DFT results

Rb6Te5Se [P31m] was studied in GGA-PBEsol (remark: doubtful: the cell and its end members may not have kept one structure), where its alloy formation enthalpy from the P-62m parent compounds RbSe and RbTe equals 2.815 meV atom⁻¹.

Rb6TeSe5 [P31m] was studied in r2SCAN meta-GGA (remark: doubtful: the cell and its end members may not have kept one structure), where its alloy formation enthalpy from the P-62m parent compounds RbSe and RbTe equals 5.288 meV atom⁻¹.